Simulation summary

[HSE06@PBE] zinc-blende beryllium sulfide (F-43m): calculated band gap = 4.13 eV; vs expt.: band gap = 5.5 eV
[PBE+D3(BJ)] aluminum phosphate (AlPO4) (I-4): calculated band gap = 5.88 eV; vs expt.: AlPO4 (phase not stated): optical gap = 8.1 eV
[DFT-HSE06] BaPbTi2O6 (I4mm): calculated band gap = 3.14 eV
[DFT-PBEsol] Ca4BiSbO (I4mm): calculated band gap = 0.81 eV
[DFT-PBE] Hf4CN3 (Cmmm), under biaxial strain of -1% in the (001) plane: calculated band gap = 0.00 eV
[TPSS] Ru7B3 (P63mc), under biaxial strain of +2% in the (10-10) plane: calculated band gap = 0.00 eV; vs expt.: unstrained Ru7B3 (P63mc): band gap = 0 eV (a metal, no gap)
[DFT-PBE] B2 lithium auride, +3% biaxial strain in (111), no Poisson relaxation: calculated band gap = 0.00 eV
[DFT-PBEsol] InAl7N8 (Cm): calculated band gap = 2.59 eV
[DFT-r2SCAN] PbFCl-type SrFI: calculated band gap = 5.09 eV
[r2SCAN+D3(BJ)] Hf3SSe5 (R3), under biaxial strain of -0.5% in the (0001) plane: calculated band gap = 0.84 eV
[PBEsol0] SiGe (P3m1), under biaxial strain of +2% in the (10-10) plane: calculated band gap = 1.40 eV; vs expt.: Si0.5Ge0.5 (alloy, amorphous): optical gap = 1.45 eV (film, hydrogenated a-Si,Ge:H, about 50 at.% Ge, glow discharge, Tauc plot)
[HSE06@PBE] CsCaH3 (Pm-3m), +2% biaxial strain in the (111) plane, other dimensions held: calculated band gap = 4.25 eV
[HSE06@PBE] YSb2BN4 (Cm), at 6 GPa: calculated band gap = 0.91 eV
[HSE06@PBE] In2Ga5AlP8 (P3m1), +3% uniaxial strain along [1-100]: calculated band gap = 1.19 eV
[DFT-r2SCAN] hafnium titanate (HfTiO4) (Pmmm), -1.2% axial strain in the [100] direction: calculated band gap = 2.30 eV; vs expt.: HfTiO4 (orthorhombic, Pbcn): optical gap = 3.42 eV (film, annealed, indirect allowed transition, XPS Hf:Ti 0.38:0.62, optical absorption)
[PBE0] GeSnO4 (Cmmm): calculated band gap = 2.80 eV
[r2SCANh] Hg2STe (P3m1), under biaxial strain of +2% in the (0001) plane (remark: doubtful: the k-mesh, or the interpolation on it, may be too coarse): calculated band gap = 0.26 eV
[HSEsol] Pb2SnTiO6 (Pmm2): calculated band gap = 3.35 eV
[DFT-PBE] PbSn (P4/mmm): calculated band gap = 0.00 eV
[DFT-HSE06] CsMgI3 (P63/mmc): calculated band gap = 4.17 eV; vs expt.: band gap = 4.8 eV (CsNiCl3 type, approximate value)
[DFT (LDA)] Li3SrAlTe4 (P-43m), +2% biaxial strain in the (001) plane: calculated band gap = 1.36 eV
[GW (G₀W₀@PBE)] 2H-WS2 (P63/mmc): calculated band gap = 1.47 eV; vs expt.: band gap = 1.4 eV (indirect, bulk)
[DFT (LDA)] NbMo3S8 (P-6m2), -0.75% axial strain in the [0001] direction: calculated band gap = 0.00 eV
[DFT-PBEsol] Fe2Pt3Ni3 (P-4m2), -3% biaxial strain in (001), no Poisson relaxation: calculated band gap = 0.00 eV